DFT results

Within DFT-r2SCAN, Ge3Pt2Ti (space group Pm) (at the lattice parameters of HfPt2Ge3) is found to have a mean NN distance of 2.496 angstrom and a mean Ti-site bond distance (CN = 7) of 2.819 angstrom.
Within DFT-HSE06, C3N6Y2 (space group C2/m) (-4.5% (001) biaxial strain, out-of-plane dimension fixed) is found to have a mean NN distance of 1.405 angstrom, a minimum distance from C to its nearest neighbors of 1.195 angstrom and a maximum first-shell C–neighbour separation r_max of 1.232 angstrom.
Within DFT-r2SCAN, AsNbRu (space group F-43m) (at the lattice parameters of NbRuSb) is found to have a mean NN distance of 2.668 angstrom and a mean As-site bond distance (CN = 4) of 2.668 angstrom.
Within DFT-HSE06, tetragonal zircon bismuth orthovanadate (space group I41/amd) (+2.25% (001) biaxial strain, out-of-plane dimension fixed) is found to have a mean NN distance of 1.836 angstrom, a minimum distance from V to its nearest neighbors of 1.709 angstrom and a maximum first-shell V–neighbour separation r_max of 1.709 angstrom.
Within HSE06+D3, mercury oxide (space group P3221) (under uniaxial strain of +0.8% in the [0001] direction) (remark: doubtful: two programs disagree under rVV10) is found to have a mean NN distance of 2.030 angstrom, a minimum distance from O to its nearest neighbors of 2.030 angstrom and a maximum first-shell O–neighbour separation r_max of 2.030 angstrom.
Ta2HfMoP4 (space group P3m1) (on the lattice of Ta2NbMoP4) was studied in DFT-r2SCAN, where its mean NN distance equals 2.488 angstrom and its mean Hf-site bond distance (CN = 6) equals 2.606 angstrom.
AlCZr2 (space group P63/mmc) (at the lattice parameters of Ta2AlC) was studied in DFT-r2SCAN, where its mean NN distance equals 2.349 angstrom and its mean Zr-site bond distance (CN = 3) equals 2.190 angstrom.
Sc2CuAl3 (space group Cm) (on the lattice of Y2CuAl3) was studied in DFT-r2SCAN, where its mean NN distance equals 2.707 angstrom and its mean Sc-site bond distance (CN = 16) equals 3.315 angstrom.